Computed values

## L12 TiAl3 in Pm-3m, substitutional Cd on the Ti site, 1/8 substitution
HSE06 results
remark: doubtful: it includes the strain energy of another functional's geometry
ΔE_sub: 3.0 eV

## AlB2-type MgB2, substitutional Mo on the Mg site, 1/8 substitution
r2SCAN results
ΔE_sub: -0.6 eV

## Ba2P in Cmce, substitutional Se on the P site, 1/8 substitution
PET-OMat-S (machine-learned potential) results
ΔE_sub: -1.4 eV

## Ru2CoCu2Al5 in P4mm, substitutional Fe on the Co site, 1/4 substitution
PBEsol results
ΔE_sub: 0.4 eV

## Sr3Au2Al7 in C2/m, substitutional Sn on the Al site (7-fold site), 1/21 substitution
HSE06 results
remark: doubtful: it includes the strain energy of another functional's geometry
ΔE_sub: -0.1 eV

## Bi2O2Te in I4/mmm, substitutional Se on the Te site, 1/5 substitution
MACE-MPA-0 (machine-learned potential) results
ΔE_sub: -0.2 eV

## In4GaAl2P7 in Imm2, S substituting for P (site 3 of 7), 1 in 14
MACE-MPA-0 (machine-learned potential) results
ΔE_sub: -0.3 eV

## BaTiO3 in C2221, substitutional Ni on the Ti site (site 1 of 2), 1/6 substitution
AM05 results
remark: doubtful: it includes the strain energy of another functional's geometry
ΔE_sub: 8.2 eV

## Hf3Ti3C2N4 in P3m1, substitutional Nb on the Hf site (site 2 of 3), 1/12 substitution
PBEsol results
ΔE_sub: 1.3 eV

## Hf2Cr3Si in P63/mmc, substitutional Zr on the Hf site, 1/12 substitution
optB88-vdW results
remark: doubtful: it includes the strain energy of another functional's geometry
ΔE_sub: 0.1 eV

## VPd9Al2 in P4/mmm, substitutional In on the Pd site (site 1 of 4), 1/36 substitution
MACE-MPA-0 (machine-learned potential) results
ΔE_sub: -0.2 eV

## Ga7BAs4Sb4 in Amm2, substitutional S on the As site (site 1 of 3), 1/8 substitution
LDA results
remark: doubtful: it includes the strain energy of another functional's geometry
ΔE_sub: 0.0 eV